First-principles data

RS-DDH predicts that Rb2MgMnF6 (space group P4/mmm) (remark: not the ground state) has a total magnetic moment per atom of 0.50 Bohr magnetons per atom. HISS gives HNiOCl (space group P63mc) a total magnetic moment per atom of 0.50 Bohr magnetons per atom. HSE gives the MnMoP2 (11-20) surface (space group P63/mmc) (6.4 Å film) (remark: doubtful) a total magnetic moment per atom of 0.94 Bohr magnetons per atom. r²SCAN+rVV10 predicts that the ordered W1.5Mo0.5Cr (101) surface (space group P4/mmm) (5.8 Å film) has a total magnetic moment per atom of 0.60 Bohr magnetons per atom. optPBE-vdW gives Co4PdPt4Ni4 (space group I4/m) a total magnetic moment per atom of 0.89 Bohr magnetons per atom. GGA-PBEsol gives the (110) surface of inverse Heusler Fe2CoSi (space group F-43m) (7.8 Å film) a total magnetic moment per atom of 1.27 Bohr magnetons per atom. GGA-PBEsol predicts that the PbFCl-type NdSF (100) surface (3.9 Å film) has a total magnetic moment per atom of 1.00 Bohr magnetons per atom. HSE12s predicts that the (100) surface of Ni8P (space group I4/mmm) (10.9 Å film) (remark: doubtful: the cells may be in different spin or electronic states, so their differences needn't come from the stated change) has a total magnetic moment per atom of 0.81 Bohr magnetons per atom. HSE predicts that a slab model of the (101) surface of Ti3RuZn2 (about 9 Å thick ({310} on the underlying cubic axes), with Hf for the outermost Ti) has a total magnetic moment per atom of 0.16 Bohr magnetons per atom. HSE12 gives Sr2UCu2S5 (space group C2/m) a total magnetic moment per atom of 0.20 Bohr magnetons per atom. HSE predicts that RhPt2Zn (space group I4/mmm) has a total magnetic moment per atom of 0.37 Bohr magnetons per atom. GGA-PBEsol predicts that the CrIr (110) surface (space group P4/mmm) (9.3 Å film) (remark: doubtful: the cells may be in different spin or electronic states, so their differences needn't come from the stated change) has a total magnetic moment per atom of 0.24 Bohr magnetons per atom. HSE gives the Mn2FeAl3 (110) surface (space group P4/mmm) (4.0 Å film) a total magnetic moment per atom of 1.65 Bohr magnetons per atom. optB88-vdW gives the Ti2CrCN2 (010) surface (space group Immm) (8.3 Å film) a total magnetic moment per atom of 0.43 Bohr magnetons per atom. HSE predicts that the tetragonal rutile VO2 (110) surface (9.6 Å film) has a total magnetic moment per atom of 0.33 Bohr magnetons per atom. HSE predicts that a slab model of the (10-11) surface of LaCu2P2 (about 12 Å thick (on the ordered crystal's own axes), with Gd for the outermost La) has a total magnetic moment per atom of 0.71 Bohr magnetons per atom. HSE predicts that the (100) surface of K2CuVS4 (space group Fddd) (4.0 Å film) has a total magnetic moment per atom of 0.25 Bohr magnetons per atom. GGA-PBEsol gives B19 TiAu martensite a total magnetic moment per atom of 0.28 Bohr magnetons per atom. HSEsol predicts that a slab model of the (110) surface of Co2ZnSi (about 11 Å thick (on the ordered crystal's own axes), with Fe for the outermost Co) has a total magnetic moment per atom of 0.66 Bohr magnetons per atom. vdW-DF2 gives the Mg4NiO5 (100) surface (space group C2/m) (17.1 Å film) a total magnetic moment per atom of 0.20 Bohr magnetons per atom. HSE12s predicts that LaNiO6I (space group P312) has a total magnetic moment per atom of 0.22 Bohr magnetons per atom. HISS gives the (110) surface of Mg2MnGaN4 (space group Pmn21) (8.5 Å film) a total magnetic moment per atom of 0.25 Bohr magnetons per atom. GGA-PBEsol predicts that Ti6Mo2AlCo3 (space group Cmmm) has a total magnetic moment per atom of 0.05 Bohr magnetons per atom. HISS gives FeCo3 (space group R-3m) a total magnetic moment per atom of 2.15 Bohr magnetons per atom. HSE12s predicts that the MnFeGe (010) surface (space group Pmmn) (9.4 Å film) has a total magnetic moment per atom of 2.39 Bohr magnetons per atom. rMS-RPBEl gives CoMn (space group Pm-3m) a total magnetic moment per atom of 2.03 Bohr magnetons per atom. r²SCAN predicts that the Ca4FeO5 (100) surface (space group I4/m) (11.0 Å film) has a total magnetic moment per atom of 0.40 Bohr magnetons per atom. SOGGA gives the MnFe2Co3 (010) surface (space group Cmmm) (6.0 Å film) a total magnetic moment per atom of 2.13 Bohr magnetons per atom. GGA-PBEsol gives the (110) surface of Rb2IrO2F4 (space group C2/m) (20.7 Å film) a total magnetic moment per atom of 0.11 Bohr magnetons per atom. r²SCAN predicts that the RhCo5Ni2 (100) surface (space group Pmmn) (8.1 Å film) has a total magnetic moment per atom of 1.48 Bohr magnetons per atom. HSE gives FePd3Au (space group C2/c) a total magnetic moment per atom of 0.80 Bohr magnetons per atom. GGA-PBEsol predicts that CoNiCu2 (space group P3m1) has a total magnetic moment per atom of 0.55 Bohr magnetons per atom.